Simulation summary

Q: What does DFT (LDA) give for Ba3Ge2Si2 (space group Immm) (at 1.5 GPa)?
A: The electronic DOS in a window of about ±0.2 eV centered on the Fermi energy is 0.580 states/eV per atom.

Q: What does rSCAN give for WMn2Al (space group P4/mmm)?
A: The electronic DOS in a window of about ±0.2 eV centered on the Fermi energy is 0.573 states/eV per atom, the ⟨v_F⟩ is 3.125 10⁵ m/s and the maximum spin magnetic moment on a single atom is 3.170 μB.

Task: estimate the hybrid DFT (HSE06) result for Lu6PdIn2 (space group P-62m).
Answer: electronic DOS in a window of about ±0.2 eV centered on the Fermi energy 0.641 states/eV per atom

Task: estimate the r²SCAN+rVV10 result for Nb5Ni2 (space group I4/mmm) (at 16 GPa).
Answer: electronic DOS in a window of about ±0.2 eV centered on the Fermi energy 0.901 states/eV per atom

Q: What does DFT (r2SCAN) give for ordered W0.5Mo0.5Ni (space group P4/mmm)?
A: The electronic DOS in a window of about ±0.2 eV centered on the Fermi energy is 0.953 states/eV per atom, the Voigt–Reuss–Hill shear modulus is 102.7 GPa, the Hill-averaged Young's modulus is 272.9 GPa, the C11 is 485.9 GPa, the C12 is 127.3 GPa and the C13 is 204.8 GPa.

Task: estimate the vdW-DF2 result for Lu2RhCuGe4 (space group Amm2).
Answer: electronic DOS in a window of about ±0.2 eV centered on the Fermi energy 0.301 states/eV per atom

Q: What does DFT (r2SCAN) give for Fe4Co2PdNi (space group Amm2) (remark: doubtful: it relaxed to a cell whose proportions differ from the given one's by over 8%)?
A: The electronic DOS in a window of about ±0.2 eV centered on the Fermi energy is 0.947 states/eV per atom, the electron spin polarization in an energy window around E_F is -72.08 % and the maximum spin magnetic moment on a single atom is 3.166 μB.

Task: estimate the optB86b-vdW result for Rh2NiCu2Al5 (space group Cm).
Answer: electronic DOS in a window of about ±0.2 eV centered on the Fermi energy 0.404 states/eV per atom